crystal  theory  remark  substitutional Mn energy relative to the most stable Mn site there [eV]  relative energy of the substitutional Mn–vacancy pair on Cu sites, referenced to the most stable Mn state there [eV]  excess energy of interstitial or interstitialcy Mn over the most favorable Mn state there [eV]
Mn diffusion along the Σ13 (510)[001] symmetric tilt grain boundary in fcc Cu  r²SCAN  this method missed its lab check  0.00  0.32  0.42